Computed values

## m-hafnium oxide, Rh interstitial, charge +2, spin 1/2, about Ci symmetry, nucleus: O with 4 Hf at 2.18 to 2.28 Å, 2.61 Å from the atom with the most spin, mean of 2 alike
HSE results
principal ¹⁷O hyperfine value (smallest in size): -29.0 MHz
principal ¹⁷O hyperfine value (middle in size): -29.1 MHz
principal ¹⁷O hyperfine value (largest in size): -64.1 MHz
core-polarization part of the isotropic ¹⁷O hyperfine coupling: 9.30 MHz

## sapphire (alumina), W interstitial, charge +2, spin 1, about S6 symmetry, nucleus: O with 4 Al at 1.86 to 1.97 Å, 4.26 Å from the atom with the most spin, mean of 6 alike
HSE results
principal ¹⁷O hyperfine value (smallest in size): -0.34 MHz
principal ¹⁷O hyperfine value (middle in size): -0.40 MHz
principal ¹⁷O hyperfine value (largest in size): -1.08 MHz
core-polarization part of the isotropic ¹⁷O hyperfine coupling: 0.09 MHz

## monoclinic ZrO2 [P21/c], Hf on Zr's site next to interstitial O, charge +1, spin 1/2, about C1 symmetry, nucleus: O with 1 O at 1.37 Å, 2 Zr at 2.19 to 2.30 Å and 1 Hf at 2.36 Å, 1.37 Å from the atom with the most spin
HSE results
remark: this charge is never the stable one
principal ¹⁷O hyperfine value (smallest in size): 10.5 MHz
principal ¹⁷O hyperfine value (middle in size): 16.3 MHz
principal ¹⁷O hyperfine value (largest in size): -85.6 MHz
core-polarization part of the isotropic ¹⁷O hyperfine coupling: 24.6 MHz